DFT results

rVV10 predicts that a freestanding sheet of Sb$_{6}$S$_{4}$Te$_{5}$ (space group Cm) (1 layer thick) (remark: doubtful) has a valence band maximum below the vacuum level of 5.4 eV.